{"compound": "the gas-phase ion-pair formation e⁻ + NiF(OH) → Ni(OH)⁺ + F⁻ + e⁻", "method": "ωB97M-V//ωB97X-D3(BJ)", "remark": "not checked against measurements", "thermochemical onset at 0 K [eV]": 10.11}
{"compound": "gaseous SiMe3F", "system": "name: fluorotrimethylsilane", "method": "ωB97X-D3(BJ)", "E_ZPE [eV]": 3.102}
{"compound": "a-InGaO (In:Ga = 1:5)", "system": "O atom (bonded to 3 Ga; 2.59 Å from the defect) at an O vacancy holding one H (charge +1; as H on metal; the missing O was bonded to 3 Ga; nearest metals Ga at 1.9 Å, Ga at 2.1 Å, Ga at 2.3 Å, In at 3.0 Å and Ga at 3.4 Å)", "method": "LAK on r²SCAN geometries", "remark": "such values missed their lab check; a learned potential made the glass", "electric quadrupole coupling constant C_Q of the O-17 nucleus [MHz]": 5.93}
{"compound": "HfO2 (amorphous)", "system": "one H2O molecule, at one cell's lowest site, centred 0.93 Å from the nearest atom of the undisturbed glass, closest contact H to O 1.51 Å", "method": "r²SCAN on r²SCAN+rVV10 geometries", "remark": "not checked against measurements; a learned potential made the glass; bonds of the glass change; for the intact gas, which may also react with the glass", "solution energy E_sol (gas-phase reference, negative = bound) [eV]": -0.07}
{"compound": "reaction HMe-amd* → Me-amd* + H* on Si-terminated CoSi2(111)", "system": "HMe-amd: N,N'-dimethylacetamidine, Me-amd: N,N'-dimethylacetamidinate", "method": "r²SCAN+rVV10//rev-vdW-DF2", "remark": "the same calculation in rev-vdW-DF2 missed its lab check", "E_a from the adsorbed reactant [eV]": 0.74, "transition-state energy relative to the gas-phase reactant [eV]": -1.00}
{"compound": "sapphire (Al2O3)", "system": "Al vacancy adjacent to a F-on-O substitution, in its lowest form at each charge", "method": "r2SCAN", "remark": "the supercell may bias an open shell's anisotropy; not checked against measurements", "lowest principal value of the force dipole tensor at defect charge q = 0 (positive when it dilates the crystal) [eV]": 2.5, "second-largest principal component of the elastic dipole tensor for charge state 0 (positive if the defect expands the lattice) [eV]": 4.9, "largest principal value of the elastic dipole tensor in charge state 0 (positive for lattice expansion) [eV]": 6.1}
{"compound": "AlSb", "space_group": "F-43m", "system": "Sc_Al at the (111) intrinsic stacking fault, charge 0", "method": "r²SCAN (VASP)", "Bader charge of Sc at the site nearest the fault plane [e]": 1.6, "closest scandium–antimony contact at the position nearest the plane of the fault [Å]": 2.822, "off-center displacement of Sc at the site closest to the fault plane [Å]": 0.05, "scandium Bader net charge away from the fault (bulk-like site) [e]": 1.6, "d_min(Sc–Sb) far from the fault [Å]": 2.817, "off-center displacement of Sc far from the fault [Å]": 0.01}
{"compound": "N-decorated O vacancy near the interface of amorphous SiO2 on amorphous InGaZnO4", "system": "3.3 Å into the amorphous InGaZnO4 from interface 1", "method": "HSE06", "remark": "one site in one model; the passivant doesn't stay bonded at the defect; its depth differs with its charge", "net magnetic moment (spin only) in charge state +4 [μ_B]": 1, "d_min of the N atom (bond to O, q = +4) [Å]": 1.342, "intrinsic atomic orbital (IAO) partial charge of N in charge state +4 [e]": 0.09, "Hirshfeld spin population of the most spin-polarized atom, N, charge state +4 [μ_B]": 0.62}
{"compound": "IrAl", "space_group": "Pm-3m", "system": "N trapped at a vacancy of Al, N next to 3 Al and 2 Ir, including the vacancy's formation, N taken from NH3 with release of H2, removed Al referred to the pure element", "method": "r2SCAN", "remark": "not checked against measurements; the real crystal is probably full of vacancies, unlike this ideal one", "energy of solution ΔE_sol (ZPE not included) [eV]": 5.58, "dissolution energy including zero-point vibrational energy [eV]": 5.18}
{"compound": "InGaZnO4", "space_group": "P2/m", "system": "Zn antisite on the Ga site adjacent to a Li-on-Zn substitution, with its cations ordered, in its lowest form at each charge", "method": "HSEsol", "remark": "not checked against measurements", "V_rel (q = +1, E_F = VBM) [Å³]": 3.0, "ΔV_rel (q = +1, E_F = E_C) [Å³]": 6.6}
{"compound": "IrCl(CO)3* + O* → IrCl(CO)2* + CO2* on Ir(111)", "method": "rev-vdW-DF2", "remark": "the saddle is only one stage's, and another may be higher; DFT didn't follow the whole path", "d(Ir–C) at the transition state for the bond being cleaved [Å]": 2.56, "C-O bond length in the transition state (forming bond) [Å]": 1.89, "imaginary frequency of the transition state (magnitude, rigid slab) [cm-1]": 397, "net Bader charge of the adsorbate at the transition state [e]": -0.98, "ΔZPE‡ (forward) [eV]": -0.02}
{"compound": "a-In2O3", "system": "In atom (bonded to 6 O at 2.11 to 2.31 Å) (the 2nd highest in coupling of 3 such), defect-free, quenched sample 3", "method": "r2SCAN", "remark": "such values missed their lab check, which had only other elements; a learned potential made the glass; the sign means little, as η is near 1", "¹¹⁵In quadrupolar coupling constant C_Q [MHz]": 196, "asymmetry η_Q of the quadrupole coupling tensor": 0.99}
{"compound": "pristine Mo(110) surface", "system": "reaction WF6 → WF5* + F* (dissociative adsorption), 1.12 nm² cell", "method": "rev-vdW-DF2//r²SCAN+rVV10", "remark": "r2SCAN+rVV10 missed its lab check on barriers; a barrierless path may exist; a higher saddle may lie on the way; other bonds change too; the saddle covers only a later part of the step", "activation barrier from the start of the path [eV]": 0.00, "apparent barrier referenced to separated reactants [eV]": -2.23, "reverse activation energy [eV]": 1.15}
{"compound": "Si3N4(0001) (β phase) covered by NH2 at 6.0 per nm² and NH at 6.0 per nm²", "system": "etch step (*N)SiF3 + H2O(g) + H2O(g) → *NH + H2O(g) + SiF3(OH)(g) (H2O breaking the last Si-N back bond, with a second H2O as the proton's relay; once the site has reacted with 2 HF; the site also has a dative bond), 1.50 nm² cell", "method": "r²SCAN+rVV10", "remark": "not checked against measurements; other bonds change too; the reference surface relaxed to a lower form", "reaction energy from the separated reactants to the separated products [eV]": -0.22}
{"compound": "bare Cu(111)", "system": "full inhibitor layer of pivalic acid (bound by tBuCOOH → C5H9O2* + ½ H2), 1.48 nm² cell, 3.4 molecules per nm²", "method": "r²SCAN+rVV10", "vacuum level relative to the Fermi level, E_vac − E_F [eV]": 4.08}
{"compound": "N-decorated O vacancy near the interface of amorphous Al2O3 on amorphous In3GaZn2O8", "system": "0.4 Å into the amorphous Al2O3 from interface 2", "method": "HSE06", "remark": "one site in one model; this method missed its lab check", "A_iso(14N) of the atom with the highest spin population, q = +2 [MHz]": 33.4}